r2SCAN meta-GGA gives SrZnSi2 in Cmcm a colour CIELAB (L*) of 76, a colour CIELAB (a*) of 2, a colour CIELAB (b*) of 7 and a colour CIELAB (C*) of 7.

r2SCAN meta-GGA gives Cu6Zn5Ga in Cmmm a colour CIELAB (L*) of 77, a colour CIELAB (a*) of 17, a colour CIELAB (b*) of 0.00 and a colour CIELAB (C*) of 17.